Calculated properties

According to PBEsol on HSE06 geometries, a nearest-neighbor Li(Ga)–Cl(O) pair in beta-Ga₂O₃ (#12) (charge 0, spin 1/2, on the Ga site with 4 O at a mean 1.84 Å and the O site with 3 Ga at a mean 1.91 Å, about C1 symmetry, nucleus: Ga with 4 O at 1.82 to 1.89 Å, 1.89 Å from the atom with the most spin) (remark: the isotropic part lacks core polarization) has a ⁶⁹Ga isotropic hyperfine coupling of -64.6 MHz and a b(⁶⁹Ga) (axial hf term, A∥ = a + 2b) of 1.43 MHz.
According to DFT-HSE06, a nearest-neighbor In(Ga)–Fe(Ga) pair in wurtzite GaN (charge 0, spin 5/2, about Cs symmetry, nucleus: Ga with 4 N at 1.94 to 1.95 Å, 3.15 Å from the atom with the most spin, mean of 2 alike) (remark: the isotropic part lacks core polarization) has a ⁶⁹Ga isotropic hyperfine coupling of 6.36 MHz and a b(⁶⁹Ga) (axial hf term, A∥ = a + 2b) of 0.95 MHz.
At the DFT-HSE06 level, the Ti(Ga) defect in zinc-blende GaAs (charge -1, spin 1, about Td symmetry, nucleus: Ga with 4 As at 2.42 to 2.47 Å, 4.03 Å from the atom with the most spin, mean of 12 alike) (remark: the isotropic part lacks core polarization) shows a ⁶⁹Ga isotropic hyperfine coupling of 51.2 MHz and a b(⁶⁹Ga) (axial hf term, A∥ = a + 2b) of 1.12 MHz.
According to PBEsol on HSE06 geometries, O on P's site next to S on P's site in zinc-blende GaP (F-43m) (charge +1, spin 1/2, about Cs symmetry, nucleus: Ga with 2 P at 2.37 Å and 1 S at 2.46 Å, with the most spin) (remark: this charge is never the stable one; the isotropic part lacks core polarization) has a ⁶⁹Ga isotropic hyperfine coupling of 2106 MHz and a b(⁶⁹Ga) (axial hf term, A∥ = a + 2b) of 64.8 MHz.